Calculated properties

r2SCAN predicts that the 197Au Mössbauer spectrum of Ag8AuZn2 [C2/m] has a Mössbauer quadrupole splitting of gold of -0.77 mm/s, an electric field gradient (EFG) Vzz at gold nuclei of -7.21 ×10²¹ V/m² and an EFG asymmetry parameter η at the Au site of 0.26.
r2SCAN + SOC predicts that Li₃RuO₄ [P2/c] has an orbital magnetic moment of ruthenium with spins along the b axis of -0.015 Bohr magnetons and a Ru orbital magnetic moment (spin quantization axis along [1 0 −0.16]) of -0.013 Bohr magnetons.
HSE06 predicts that Se on the O site in a-Hf₁₈.₁₈N₁₈.₁₈O₄₅.₄₅Si₁₈.₁₈ (mean value for the sites sampled) (remark: this method missed its lab check in oxides; a learned potential made the glass; often inside a band) has an ε_vert(+1→+2) − E_VBM of -0.40 eV and a vertical (Franck–Condon) +1 → +2 transition level below the CBM of 4.75 eV.
r2SCAN gives CoPt₂ [Pnma] a P(EF) of -31 %.
r2SCAN gives the 197Au Mössbauer spectrum of Ta3Mo2Au [P4/mmm] a Mössbauer quadrupole splitting of gold of -1.65 mm/s, an electric field gradient (EFG) Vzz at gold nuclei of -15.6 ×10²¹ V/m² and an EFG asymmetry parameter η at the Au site of 0.00.
r2SCAN with HSE06 band edges predicts that Ta on the Zr site in monoclinic zirconia (growth conditions giving the lowest defect formation energy) has a formation energy (EF = Eg/2) of -1.31 eV.
r2SCAN gives TiCoSi [P-62m] an antiferromagnetic ordering temperature of 199 K, a mean-field ordering temperature of 369 K, a magnon bandwidth of 494 meV and a maximum spin-wave velocity of 59 km/s.
r2SCAN+U+rVV10 predicts that HgMn₂SnCl₈ [P2/m] has an electric field gradient (EFG) Vzz at mercury nuclei of 8.23 ×10²¹ V/m², an EFG asymmetry parameter η at the Hg site of 0.66, a Hg quadrupolar coupling constant CQ (absolute value) of 77.0 MHz and a highest-frequency Hg NQR line of 41.2 MHz.
r2SCAN+U shifted to the HSE06 gap gives Mn₆OF₁₁ [C2] a real part of the complex refractive index at 589 nm of 1.88.
r2SCAN + SOC predicts that LiBiMnF6 [P-31c] has a mL(Mn) with spins along the c direction of 0.004 Bohr magnetons and a m_orb(Mn) for M ∥ [1 −1 0] of 0.003 Bohr magnetons.
r2SCAN with HSE06 band edges predicts that interstitial H in AgBi4F13 [I-4] (in the growth that favours it most) has a formation energy (EF = Eg/2) of 1.16 eV.
HSE06 + SOC predicts that Sr₅Te₄S [I4/mmm] has a σ/τ (undoped, 900 K) of 9e-06 ×10¹⁸ per Ω m s.
r2SCAN predicts that CaNb₄O₁₁ [P6₃22] has an αh of 3.66, an Eb (hole polaron) of 313 meV and a polaron effective mass mp* (holes) of 9.2 mₑ.
r2SCAN predicts that the Mössbauer hyperfine parameters of 193Ir in MoNi₈Ir₂ [P-1] has a Mössbauer quadrupole splitting of iridium of -0.87 mm/s, an electric field gradient (EFG) Vzz at iridium nuclei of -5.41 ×10²¹ V/m² and an EFG asymmetry parameter η at the Ir site of 0.54.
r2SCAN + SOC predicts that Cr₂MnSi [Immm] has a mL(Cr) with spins along the c direction of -0.003 Bohr magnetons, a mL(Mn) with spins along the c direction of 0.027 Bohr magnetons and a Cr orbital magnetic moment (spin quantization axis along a) of -0.002 Bohr magnetons.
r2SCAN shifted to the HSE06 gap gives NaLiPdF₅ [C2/c] a reciprocal dispersive power of 6.5.